Simulation summary

Task: estimate the r2SCAN+rVV10 shifted to the HSE06 gap result for Ta3TeI4Br3 (space group #156).
Answer: refractive index at 589 nm (across c) 2.82 and refractive index at 589 nm (along c) 3.08

Task: estimate the r2SCAN shifted to the HSE06 gap result for CaIn2As2O7 (space group #155).
Answer: refractive index at 589 nm (across c) 1.87 and refractive index at 589 nm (along c) 1.78

Task: estimate the r2SCAN+rVV10 shifted to the HSE06 gap result for C14H6S4 (space group C2/c).
Answer: refractive index at 589 nm (along b) 2.16, refractive index at 589 nm (at 11° from c) 2.30 and refractive index at 589 nm (at 17° from a) 2.46

Task: estimate the r2SCAN shifted to the HSE06 gap result for YAu2(SO4)4 (space group C2/m).
Answer: refractive index at 589 nm (at 12° from a) 1.71, refractive index at 589 nm (at 30° from c) 2.04 and refractive index at 589 nm (along b) 2.15

Task: estimate the r2SCAN shifted to the HSE06 gap + SOC result for Pa(SO4)2Br (space group P-3m1).
Answer: refractive index at 589 nm (across c) 2.01 and refractive index at 589 nm (along c) 2.52

Q: What does r2SCAN+rVV10 shifted to the HSE06 gap give for Rb2ZnSnSe4 (space group #121)?
A: The refractive index at 589 nm (across c) is 2.38 and the refractive index at 589 nm (along c) is 2.67.

Task: estimate the r2SCAN+U+rVV10 shifted to the HSE06 gap result for CoMn2O6 (space group #12).
Answer: refractive index at 589 nm (at 37° from c) 2.34, refractive index at 589 nm (at 47° from a) 2.99 and refractive index at 589 nm (along b) 3.00

Q: What does r2SCAN shifted to the HSE06 gap give for Na2N2O3·H2O (space group Pbcm)?
A: The refractive index at 589 nm (along a) is 1.91, the refractive index at 589 nm (along b) is 1.61 and the refractive index at 589 nm (along c) is 1.44.